Computed values

compound & space group & method & volume [Å³/atom] \\
\hline
PdSiSe & Pca2$_1$ & r²SCAN & 17.9 \\